According to r2SCAN, V_O–F complex near the a-Al2O3/a-InGaZn4O7 interface (a-InGaZn4O7 side of interface 1, d = 1.0 Å) (remark: one site in one model; shallow levels aren't counted) has a charge state stable throughout the band gap of amorphous InGaZn4O7 of 1 e.
According to HISS, an O vacancy with added F near the interface of amorphous HfO2 on amorphous InGaZn4O7 (0.6 Å into the amorphous InGaZn4O7 from interface 1) (remark: one site in one model; shallow levels aren't counted) has a charge state stable throughout the band gap of amorphous InGaZn4O7 of 1 e.